(100) BaGa$_{2}$Ge$_{2}$ surface [I4/mmm, #139], film thickness 4.5 Å / HSE12s / calculated VBM–CBM gap 0.00 eV
LaZnPS [R$\bar{3}$m, #166] / HSE06 / calculated VBM–CBM gap 0.95 eV
In$_{2}$Ga$_{2}$BAs$_{5}$ [Cm, #8] / HSE06 / calculated VBM–CBM gap 0.78 eV
Nb$_{2}$W$_{2}$Mo$_{3}$ [C2/m, #12] / r2SCAN+SOC / calculated VBM–CBM gap 0.00 eV
(010) SrAgBiSe$_{3}$ surface [P2$_{1}$/m, #11], film thickness 10.4 Å / HISS+SOC / calculated VBM–CBM gap 1.89 eV
KFeAgF$_{6}$ [C2, #5] / HSE12 / calculated VBM–CBM gap 3.68 eV
(100) Ba$_{4}$PI$_{5}$ surface [C2/m, #12], film thickness 10.1 Å / PBEsol / calculated VBM–CBM gap 1.69 eV
AgCuIn$_{2}$Te$_{2}$S$_{2}$ [Fmm2, #42] / r2SCANh / calculated VBM–CBM gap 0.50 eV